Compound; Case; Theory; Remark; Result
Si(110) surface with each topmost Si atom bonded to one H atom; "etch step (*Si)(*SiH)SiF2 + HF(g) + H2O(g) → (*SiH)SiF3 + *SiH + H2O(g) (HF breaking the Si-Si back bond, with H2O as the proton's relay; once the site has reacted with 1 HF), simulation cell of 1.25 nm²"; HSE06-D3(BJ)//r2SCAN+rVV10 with a ωB97M-V cluster correction; r2SCAN+rVV10 missed its lab check on barriers; "E(TS) − E(adsorbed reactants) 0.77 eV; saddle-point energy relative to the separated-reactant asymptote 0.01 eV; reverse barrier height measured from the adsorbed product state 2.05 eV; overall energy barrier (largest increase from any state to a subsequent one, including desorption) 0.77 eV"
hydroxylated hexagonal La2O3(0001), with 10.0 OH per nm²; "reaction O-Hf(NMe2)3* + H2O → O-Hf(NMe2)2(OH)* + HNMe2 (co-reactant's ligand exchange; following O-H* + Hf(NMe2)4 → O-Hf(NMe2)3* + HNMe2; the grafted Hf is bonded to one O and two OH of the surface), 1.20 nm² cell"; ωB97M-V//r2SCAN+rVV10; "r2SCAN+rVV10 missed its lab check on barriers; a higher saddle may lie on the way; the saddle covers only a later part of the step"; "activation barrier from the start of the path 0.48 eV; ΔETS with reactants at infinite separation as reference -0.72 eV; activation energy of the reverse reaction starting from the adsorbed products 0.05 eV; overall energy barrier including desorption (largest rise from any state to a later one) 0.53 eV"
α-cristobalite SiO2(101) with a single-silanol density of 4.9 × 10^14 cm⁻²; "etch step (*NH)2(*O)SiF + HCl(g) → (*NH)(*O)SiClF···*NH2 (HCl adding across the Si-N back bond; NH in place of two of the site's O neighbours), surface area of 1.63 nm² per cell"; rev-vdW-DF2//r2SCAN+rVV10; "r2SCAN+rVV10 missed its lab check on barriers; the saddle covers only part of the step"; "forward activation barrier starting from the adsorbed reactant 0.53 eV; saddle-point energy relative to the separated reactants 0.18 eV; reverse barrier 0.18 eV"
bare Cu(111) slab; reaction EtI → I* + C2H5* (EtI = iodoethane), A = 0.88 nm² per cell; r2SCAN+rVV10; this method missed its lab check on barriers; "ETS − EIS, with the adsorbed state as initial state (IS) 0.26 eV; ΔE‡ relative to the separated reactants -0.61 eV"
otherwise H-passivated Si(001)-2×1 surface with Ge as the topmost atomic layer; reaction Cl* + H* → HCl(g) (recombinative desorption) at the two atoms of one dimer (Ge-Cl and Ge-H), A = 2.36 nm² per surface cell; RPBE//r2SCAN+rVV10; "r2SCAN+rVV10 missed its lab check on barriers; no saddle was found"; ΔE‡ 1.54 eV
a-Al2O3 (7.2 OH/nm²) bearing O-WF5* from O-H* + WF6 → O-WF5* + HF; reaction WF5* + H2 → WHF4* + HF, A = 1.11 nm² per cell; ωB97M-V//r2SCAN+rVV10; "not checked against measurements; one patch of a glass that a learned potential made; the precursor's own reaction is doubtful; the slab has a lower form"; "ETS − EIS, with the adsorbed state as initial state (IS) 1.82 eV; ΔE‡ relative to the separated reactants 1.64 eV; reaction energy from the separated reactants to the adsorbed products 0.57 eV; E(separated products) − E(separated reactants) 1.36 eV; desorption energy of the gaseous by-product 0.79 eV"
otherwise uncovered (10-10) surface of GaN; "reaction Al(CH3)3(g) + NH2* → NH(Al(CH3)2)* + CH4(g) (exchange with a surface group; the two bonds swap partners) at a surface Ga atom, H on an adjacent N, 1.32 nm² surface cell"; ωB97M-V//r2SCAN+rVV10; not checked against measurements; "surface reaction barrier from the adsorbed reactant, E_act 1.94 eV; ΔETS with reactants at infinite separation as reference -0.36 eV; activation energy of the reverse reaction starting from the adsorbed products 1.63 eV"
H/GaN(0001), with the reaction site excluded from the H coverage; reaction NH2* + H* → NH3(g) (recombinative desorption) at two neighbouring top atoms (Al-NH2 and Ga-H), fractional H surface coverage 0.75, slab supercell with 1.05 nm² surface area per side; HSE06-D3(BJ)//r2SCAN+rVV10; r2SCAN+rVV10 missed its lab check on barriers; "ΔE‡ 1.46 eV; activation energy of the reverse reaction starting from the adsorbed products 0.50 eV; overall energy barrier including desorption (largest rise from any state to a later one) 3.16 eV"
borophosphosilicate glass (BPSG) with 3 B and 2 P atoms per 14 Si atoms (Si28B6P4O75 cell); reaction Si-O + NH3 → Si-NH2 + H-O of one molecule with one Si-O bond, one representative site, d(Si–O) = 1.61 Å, ∠Si–O–Si = 150°, attacked Si bound to 4 O, leaving O to 2 Si; r2SCAN on r2SCAN+rVV10 geometries; "barely checked against measurements; the glass is a bond-switching model; other bonds change too; probably about 0.2 eV too low, to judge by coupled cluster on molecules; includes the molecule's move from another atom, where it may react more easily"; barrier to reaction from the molecule's energetically most favourable state beside the bond 2.22 eV
TiN (100), bare; "reaction Hf(NMe2)4 → C8H23HfN4* + H* (by C-H scission, on the surface's metal atoms; Hf(NMe2)4 = tetrakis(dimethylamido)hafnium) at a full inhibitor layer of 3-hexyne (bound by hexyne → C6H9* + ½ H2; 2.8 per nm²), A = 1.78 nm² per cell"; optB88-vdW//r2SCAN+rVV10; "not checked against measurements; from a constrained structure, not a true saddle; its electronic state is in doubt"; ETS − EIS, with the adsorbed state as initial state (IS) 1.60 eV
Si(001)-(2×1):Cl with a single C atom directly beneath the reaction site; "reaction SiH4(g) + Cl* → H* + SiH3Cl(g) (exchange with a surface group; the two bonds swap partners) at a surface Si atom, A = 2.36 nm² per surface cell"; r2SCAN+rVV10; not checked against measurements; "surface reaction barrier from the adsorbed reactant, E_act 1.48 eV; ΔETS with reactants at infinite separation as reference 1.34 eV; activation energy of the reverse reaction starting from the adsorbed products 1.62 eV; overall energy barrier including desorption (largest rise from any state to a later one) 1.48 eV"
H-passivated Si(001)-2×1, except at the reaction site, with a single Ga atom in the closest non-bonded top-layer site of the same type; reaction SiHCl3(g) → SiHCl2* + Cl* (dissociative adsorption) at the two atoms of one dimer (bare Si and bare Si), H-free Ga, 2.36 nm² cell; rev-vdW-DF2//r2SCAN+rVV10; r2SCAN+rVV10 missed its lab check on barriers; "surface reaction barrier from the adsorbed reactant, E_act 0.23 eV; ΔETS with reactants at infinite separation as reference -0.23 eV; reverse barrier 2.06 eV; overall barrier height, largest energy difference between any state and a later, higher one 0.23 eV"